Calculated properties

crystal; symmetry; system; theory; remark; ¹⁰⁷Ag isotropic hyperfine parameter A_iso [MHz]; ¹⁰⁷Ag dipolar hyperfine coupling T (A_∥ = a_iso + 2T) [MHz]
β-N4Si3; P63/m; substitutional Ag on the Si site, charge -2, spin 1/2, about Cs symmetry, nucleus: Ag with 4 N at 2.04 to 2.09 Å, part of the defect and with the most spin; HSE06; "transition-metal guests' couplings missed their lab check; the orbital term is left out, and may be large"; 68.7; -32.3
monoclinic HfO2; P21/c; Ag on Hf's site, charge +2, spin 1/2, about C1 symmetry, nucleus: Ag with 6 O at 1.95 to 2.10 Å, part of the defect, 2.84 Å from the atom with the most spin; PBEsol on HSE06 geometries; transition-metal guests' couplings missed their lab check; 1.89; 0.22
zinc oxide ZnO; -; Li–Ag defect pair (Li_Zn–Ag_Zn), charge 0, spin 1, about Cs symmetry, nucleus: Ag with 4 O at 2.10 to 2.12 Å, part of the defect and with the most spin; PBEsol on HSE06 geometries; "transition-metal guests' couplings missed their lab check; the orbital term is left out, and may be large"; 38.8; -7.81